Calculations on a neutral vacant selenium site (VSe) (site 1 of 5) in In6Se5S in Cm (36-atom cell, from the pure elements) with PBE+D3 (remark: doubtful: it includes the strain energy of another functional's geometry) yield a formation enthalpy of 2.13 eV.

With PBE+D3(BJ), we obtain for a neutral vacant magnesium site (VMg) in CdI2-type magnesium bromide in P-3m1 (under -0.5% of biaxial strain in the (0001) plane, 27-atom cell, Br-rich) a formation enthalpy of 1.22 eV.

Calculations on a neutral vacant zirconium site (VZr) in ordered Zr0.2Ti0.8N in R-3m (40-atom cell, from the pure elements) with DFT-PBEsol yield a formation enthalpy of 2.92 eV.

With PET-OMat-S (machine-learned potential), we obtain for a neutral vacant tellurium site (VTe) (next to 3 Cd and 1 Mg) in ordered Mg0.5Cd0.5Te in R3m (28-atom cell, from the pure elements) a formation enthalpy of 2.78 eV.

Calculations on a neutral Te vacancy in SnGeSTe in R3m (28-atom cell, from the pure elements) with DFT-r2SCAN (remark: doubtful: it includes the strain energy of another functional's geometry) yield a formation enthalpy of 1.94 eV.

With vdW-DF-C09, we obtain for the neutral lithium self-interstitial (Li(i)) in layered lithium cobalt oxide (28-atom cell, from the pure elements) (remark: doubtful: it includes the strain energy of another functional's geometry) a formation enthalpy of 1.34 eV.

Calculations on a neutral Se vacancy (site 4 of 4) in a sheet of TaMo3Se8 (36-atom cell, from the pure elements) with DFT-r2SCAN yield a formation enthalpy of 2.86 eV.

With PBE+D3(BJ), we obtain for the neutral oxygen interstitial (O(i)) in ordered In0.5Al0.5N in R-3m (under -0.5% of biaxial strain in the (0001) plane (on the ordered crystal's own axes), 28-atom cell, from the pure elements) (remark: doubtful: it includes the strain energy of another functional's geometry) a formation enthalpy of 1.03 eV.